Ba2PtO4 [Cmmm] / r²SCAN (remark: doubtful: two programs disagree under PBEsol) / formation energy -1.93 eV per atom
Hf2In [P6_3/mmc] / PET-OMAD-S (machine-learned potential) / volume 21.1 Å³ per atom